Computed values

Calculations on Rh (fcc) sigma-3 (111)[1$\bar{1}$0] symmetric tilt grain boundary containing P (one solute per 0.75 nm² of boundary area) with DFT (PBEsol) (remark: the same calculation in r2SCAN missed its lab check) yield an impurity segregation energy from substitutional solution in bulk rhodium, energetically most favourable site (negative if bound) of -0.09 eV.
With r2SCAN meta-GGA, we obtain for Sn at the Rh(111)/α-quartz SiO$_2$(0001) coincidence interface with O-terminated SiO$_2$ (on the highest-compression Rh site, 1 solute per 0.81 nm², 13:4 surface-cell ratio, 13.9° in-plane rotation, SiO$_2$ under -1.5% and -1.5% strain) (remark: not checked against measurements; an idealized interface, with no sites tried inside the SiO2) a solute binding energy relative to a substitutional site in bulk Rh, negative if bound of -0.83 eV.
Calculations on Mn segregant at the Ti-terminated Rh(111)/TiN(111) coincidence interface (1.00 nm² of interface per solute atom, surface cell ratio 16:13, relative rotation 13.9°, residual TiN strain -0.4% / -0.4%) with DFT (PBEsol) (remark: not checked against measurements; an idealized interface, with no sites tried inside the TiN) yield an impurity segregation energy from substitutional solution in bulk rhodium, energetically most favourable site (negative if bound) of 0.04 eV.
Calculations on Cl at the coincidence interface of Rh(111) with β-Si3N4(0001) (substituting for Rh 1.1 Å from the interface plane, one solute atom per 1.56 nm², matched at 25:3 surface cells, rotated by 30°, Si3N4 strained by 2% and 2%) with r2SCAN meta-GGA (remark: not checked against measurements; an idealized interface, with no sites tried inside the Si3N4) yield a solute binding energy relative to a substitutional site in bulk Rh, negative if bound of -2.34 eV.